First-principles data

trigonal Bi$_{2}$CaMg$_{2}$ (space group P-3m1, No. 164); SCAN; length of lattice vector a: 4.745 Å; cell length c: 7.646 Å; vs experimental value: a = 4.73, c = 7.68 Å (Al2CaSi2 type, X-ray diffraction)
rhombohedral S; RPBE (remark: it relaxed far from the starting structure); length of lattice vector a: 12.538 Å; cell length c: 6.228 Å; vs experimental value: a = 10.818, c = 4.28 Å (rhombohedral, S6 rings, 298 K, X-ray diffraction)
tetragonal AgTi$_{2}$ (space group I4/mmm, No. 139); vdW-DF3-opt2; length of lattice vector a: 2.910 Å; cell length c: 11.932 Å; vs experimental value: a = 2.96, c = 11.85 Å (MoSi2 type (C11b), converted to the accepted unit cell)
CInTi$_{2}$ MAX phase; r²SCAN0; length of lattice vector a: 3.108 Å; cell length c: 14.075 Å; vs experimental value: a = 3.13, c = 14.06 Å (MAX phase)